When dimethylbis(methylcyclopentadienyl)hafnium adsorbed on a full inhibitor layer of acetylacetone (enol) (bound by Hacac + OH* → C5H7O2* + H2O; 3.3 per nm²) on a-HfO₂ (6.7 OH/nm²) (surface cell area 1.19 nm²) is calculated with transition-state theory on r2SCAN+rVV10 (remark: not checked against measurements; one patch of a glass that a learned potential made; with estimated vibrations), the Arrhenius activation energy of molecular desorption (250 °C) is 0.59 eV, the log10 of the prefactor of molecular desorption in s⁻¹ (250 °C) is 18.4, the log10 of the rate constant of molecular desorption in s⁻¹ (150 °C) is 11.3 and the log10 of the rate constant of molecular desorption in s⁻¹ (250 °C) is 12.7.
When bis(ethylcyclopentadienyl)ruthenium adsorbed on a full inhibitor layer of phenylphosphonic acid (bound by PhPO3H2 + OH* → PC6H6O3* + H2O; 3.4 per nm²), less one molecule per cell, on a-SiO₂ (4.1 OH/nm²) (surface cell area 1.45 nm²) is calculated with transition-state theory on HSE06-D3(BJ)//r2SCAN+rVV10 (remark: not checked against measurements; one patch of a glass that a learned potential made; the slab has a lower form; with estimated vibrations), the Arrhenius activation energy of molecular desorption (250 °C) is 0.70 eV, the log10 of the rate constant of molecular desorption in s⁻¹ (150 °C) is 9.8, the log10 of the rate constant of molecular desorption in s⁻¹ (250 °C) is 11.5 and the log10 of the rate constant of molecular desorption in s⁻¹ (350 °C) is 12.5.
When MoF6 adsorbed on a full inhibitor layer of ethanol (bound by EtOH → C2H5O* + ½ H2; 6.7 per nm²) on bare W(110) (1.48 nm² cell) is calculated with transition-state theory on r2SCAN+rVV10 (remark: not checked against measurements; it binds more strongly between the inhibitors; the adsorbed precursor is ionized, so this holds only at about one per cell; with estimated vibrations), the Arrhenius activation energy of molecular desorption (400 °C) is 1.76 eV, the log10 of the prefactor of molecular desorption in s⁻¹ (400 °C) is 15.3, the log10 of the rate constant of molecular desorption in s⁻¹ (250 °C) is -1.7, the log10 of the rate constant of molecular desorption in s⁻¹ (400 °C) is 2.2 and the log10 of the rate constant of molecular desorption in s⁻¹ (550 °C) is 4.5.
When MoO2Cl2 adsorbed on a full inhibitor layer of butanoic acid (bound by nPrCOOH → C4H7O2* + ½ H2; 5.6 per nm²) on clean TiN(100) (surface cell area 1.78 nm²) is calculated with transition-state theory on r2SCAN+rVV10 (remark: not checked against measurements; the adsorbed precursor is ionized, so this holds only at about one per cell; with estimated vibrations), the Arrhenius activation energy of molecular desorption (400 °C) is 0.64 eV, the log10 of the prefactor of molecular desorption in s⁻¹ (400 °C) is 16.4, the log10 of the rate constant of molecular desorption in s⁻¹ (250 °C) is 10.2, the log10 of the rate constant of molecular desorption in s⁻¹ (400 °C) is 11.6 and the log10 of the rate constant of molecular desorption in s⁻¹ (550 °C) is 12.5.